Ge6SSe2Te3 [#12] by DFT (r2SCAN) (remark: doubtful: the gap is so narrow that the bands may be inverted) -> reciprocal of the direction-averaged inverse hole effective mass 0.025 m_e